Calculated properties

r2SCAN-L predicts that FeTi4 (space group I4/m, tetragonal) (pressure: 3 GPa) has a density of states within about 0.2 eV of the Fermi energy of 1.271 states/eV per atom.
r²SCAN predicts that L12 Ni3Mn (space group Pm-3m, cubic) has a density of states within about 0.2 eV of the Fermi energy of 0.475 states/eV per atom, an avg. Fermi velocity vF of 4.205 10⁵ m/s, an electron spin polarization in an energy window around EF of -30.11 % and a highest spin moment of any atom of 3.615 μB. In the lab, it shows an ordered moment of 3.2 μB (for Mn, ordered alloy).
GGA-PBEsol predicts that Hf2O (space group Pnnm, orthorhombic) has a density of states within about 0.2 eV of the Fermi energy of 0.310 states/eV per atom, an isotropically averaged Drude plasma energy of 3.139 eV and a direction-averaged ρλ of 23.40 10⁻¹⁶ Ω m².
WC predicts that InPd3 (space group Pm-3m, cubic) (uniaxial strain ε = -0.8% along [110]) has a density of states within about 0.2 eV of the Fermi energy of 0.803 states/eV per atom, an avg. Fermi velocity vF of 3.542 10⁵ m/s, an E_strained − E_unstrained of 0.374 meV/atom and an axial stress under uniaxial loading (tensile positive) of -1.096 GPa.
r2SCAN+SOC gives TiHfCAs (space group P63mc) a density of states within about 0.2 eV of the Fermi energy of 0.568 states/eV per atom.
HSE gives InV2 (space group I4/mmm, tetragonal) a density of states within about 0.2 eV of the Fermi energy of 0.430 states/eV per atom, an avg. Fermi velocity vF of 5.557 10⁵ m/s, a Hill-averaged shear modulus GH of 95.99 GPa, an E_Hill of 237.3 GPa, an elastic modulus C11 of 260.3 GPa and an elastic modulus C12 of 126.3 GPa.
r²SCAN predicts that IrB (space group P63/mmc, hexagonal) has a density of states within about 0.2 eV of the Fermi energy of 0.140 states/eV per atom.
LDA (VWN) predicts that InPdPtSc (space group F-43m, cubic) has a density of states within about 0.2 eV of the Fermi energy of 0.482 states/eV per atom and an avg. Fermi velocity vF of 6.609 10⁵ m/s.